First-principles data

At the r2SCAN level, BaCaAl (I4mm) shows an elastic constant (C11) of 35.8 GPa, an elastic constant (C12) of 11.7 GPa, an elastic constant (C13) of 14.7 GPa, an elastic constant (C33) of 25.8 GPa, an elastic constant (C44) of 15.0 GPa and an elastic constant (C66) of 23.5 GPa.